Formula, Space group, Case, Functional, Calculated band gap [eV]
ordered Ga0.2Al0.8P0.6As0.4, Imm2, under biaxial strain of +2% in the (001) plane, PBE0@PBE, 2.63
Re2SeTe3, P3m1, -, DFT-PBE, 0.00
Mo6SbSe8, R-3, same cell size and shape as Mo6SbS8, DFT-PBEsol, 0.00
ordered ZnS0.625Se0.375, P3m1, uniaxial [1-100] strain of -2%, DFT (LDA), 1.16